GeSiO₄ [C222₁] / revTPSS / theoretical width of the largest electronic gap close to E_F 4.466 eV / theoretical HOMO-LUMO gap 4.466 eV